Computed values

HSE gives rhombohedral MgCdZn2Te4 (space group R3m, No. 160) (carriers: both) a smallest principal electron effective mass (HSE06) of 0.12 m_e, a HSE06 electron effective mass along the heaviest direction of 0.17 m_e, an assured m*_DOS,e (HSE06) of 0.13 m_e, an n-type Fermi surface complexity factor N_v*K* from HSE06 of 0.9, an assured HSE06 conduction-band complexity factor of 0.9 and a minimum vertical separation between the two lowest conduction bands near the CBM (HSE06) of 0.60 eV.

HSE gives tetragonal Sr4Sb2Se (space group I-42d, No. 122) (carriers: both) a smallest principal electron effective mass (HSE06) of 0.16 m_e, a HSE06 electron effective mass along the heaviest direction of 0.83 m_e, a density of states effective mass for electrons m_de with the HSE06 hybrid functional of 0.39 m_e, an assured m*_DOS,e (HSE06) of 0.39 m_e, an n-type Fermi surface complexity factor N_v*K* from HSE06 of 1.1 and an assured HSE06 conduction-band complexity factor of 1.1.